[DFT-PBEsol] GeSi3O8 (Cmmm), F substituting for O (site 3 of 3), 1 in 32: ΔE_sub = 2.89 eV
[DFT-PBEsol] stannite CuZn2GaSe4 (I-42m), Hg substituting for Cu, 1 in 4: ΔE_sub = 1.34 eV
[PBE+D3(BJ)] W2NbS4Se2 (Cm), iodine atom occupying a sulfur lattice site (site 3 of 4), 1 in every 12 substituted: ΔE_sub = 1.09 eV
[optB88-vdW] GeSSe (P3m1), nitrogen atom occupying a sulfur lattice site, 1 in every 9 substituted (remark: doubtful: it includes the strain energy of another functional's geometry): ΔE_sub = 2.40 eV
[PET-OMat-S (machine-learned potential)] C11b CuHf2, titanium atom occupying a hafnium lattice site, 1 in every 18 substituted: ΔE_sub = 0.19 eV
[SevenNet-l3i5 (machine-learned potential)] CuCaP (P63/mmc), palladium atom occupying a copper lattice site, 1 in every 8 substituted: ΔE_sub = -0.44 eV
[SevenNet-l3i5 (machine-learned potential)] Ir3CaSrO8 (R3m), nitrogen atom occupying an oxygen lattice site (site 3 of 4), 1 in every 16 substituted: ΔE_sub = 2.97 eV
[PET-OMat-S (machine-learned potential)] Al4Cu3 (C2/m), boron atom occupying an aluminum lattice site (next to 5 Al and 7 Cu), 1 in every 20 substituted: ΔE_sub = 1.78 eV
[DFT-PBE] Si3C (P-4m2), boron atom occupying a carbon lattice site, 1 in every 8 substituted: ΔE_sub = -0.54 eV
[LAK] rutile HfO2, nitrogen atom occupying an oxygen lattice site, 1 in every 16 substituted (remark: doubtful: it includes the strain energy of another functional's geometry): ΔE_sub = 5.44 eV
[DFT-PBEsol] NbTaK2O6 (P4/mmm), molybdenum atom occupying a tantalum lattice site, 1 in every 4 substituted: ΔE_sub = 3.36 eV
[PET-MAD-S 1.6 (machine-learned potential)] WTi7C4 (R3m), chlorine atom occupying a carbon lattice site (next to 6 Ti), 1 in every 8 substituted: ΔE_sub = 1.66 eV
[MACE-MPA-0 (machine-learned potential)] ordered AlP0.25As0.75 (Pmm2), carbon atom occupying a phosphorus lattice site, 1-in-4 doping, with -2.4% equibiaxial strain parallel to (001): ΔE_sub = 1.95 eV
[r2SCAN+rVV10] WIr3O8 (Cmmm), N substituting for O (site 1 of 3), 1 in 16 (remark: doubtful: it includes the strain energy of another functional's geometry): ΔE_sub = 1.60 eV
[DFT-r2SCAN] WCu2P2Cl2, niobium atom occupying a tungsten lattice site in a sheet, 1 in every 4 substituted: ΔE_sub = -1.31 eV
[DFT-PBE] MoRu2Al (Fm-3m), Si substituting for Al, 1 in 8: ΔE_sub = 0.48 eV
[PET-OMat-S (machine-learned potential)] wolframite-type TaScO4, zirconium atom occupying a scandium lattice site, 1 in every 4 substituted: ΔE_sub = 0.83 eV
[r2SCAN+rVV10] ordered Mg0.25Zn0.75O (Pm), copper atom occupying a zinc lattice site (site 2 of 6), 1 in every 12 substituted (remark: doubtful: it includes the strain energy of another functional's geometry): ΔE_sub = 2.61 eV
[PBEsol+D3] stishovite (SiO2) (P42/mnm), Sb substituting for Si, 1 in 8 (remark: doubtful: it includes the strain energy of another functional's geometry): ΔE_sub = 8.42 eV
[PET-MAD-S 1.6 (machine-learned potential)] InPt5P (P4/mmm), cadmium atom occupying an indium lattice site, 1 in every 4 substituted: ΔE_sub = 0.59 eV
[PET-OMat-S (machine-learned potential)] ZnMg2O3 (P2/m), gold atom occupying a zinc lattice site, 1 in every 8 substituted: ΔE_sub = 4.87 eV
[MACE-MPA-0 (machine-learned potential)] AlHf3N (Cmcm), carbon atom occupying a nitrogen lattice site, 1 in every 6 substituted: ΔE_sub = 1.81 eV
[DFT-PBEsol] Re3MoS4Te4 (R3m), bismuth atom occupying a molybdenum lattice site, 1 in every 4 substituted: ΔE_sub = 3.54 eV
[RPBE] Al3GaInAs5 (R3m), zinc atom occupying an indium lattice site, 1 in every 4 substituted (remark: doubtful: it includes the strain energy of another functional's geometry): ΔE_sub = 0.23 eV
[DFT-r2SCAN] CaFCl (P63/mmc), La substituting for Ca, 1 in 8: ΔE_sub = 1.61 eV
[DFT-PBEsol] AlRe3 (Cmcm), gallium atom occupying an aluminum lattice site, 1 in every 6 substituted: ΔE_sub = 0.19 eV
[DFT-PBE] Ti3HfBe4Si4 (P2/m), yttrium atom occupying a titanium lattice site (site 3 of 3), 1 in every 6 substituted (remark: doubtful: it includes the strain energy of another functional's geometry): ΔE_sub = 0.40 eV
[DFT-r2SCAN] Mo3KSe3 (P63/m), chlorine atom occupying a selenium lattice site, 1 in every 12 substituted (remark: doubtful): ΔE_sub = 0.58 eV
[vdW-DF-C09] ordered In0.5Al0.5N (P3m1), silicon atom occupying a nitrogen lattice site (next to 3 Al and 1 In), 1 in every 18 substituted (remark: doubtful: it includes the strain energy of another functional's geometry): ΔE_sub = 5.12 eV
[LDA+SOC] Pt2SSe2Te (P3m1), arsenic atom occupying a sulfur lattice site, 1 in every 4 substituted (remark: doubtful: it includes the strain energy of another functional's geometry): ΔE_sub = 0.20 eV
[PET-OMat-S+D3(BJ) (machine-learned potential)] Sn2HfS5Se (P3m1), tellurium atom occupying a selenium lattice site, 1 in every 4 substituted: ΔE_sub = 0.72 eV
[r2SCAN+rVV10] Co4RuSi10 (C2/m), palladium atom occupying a cobalt lattice site (site 1 of 2), 1 in every 8 substituted: ΔE_sub = 0.40 eV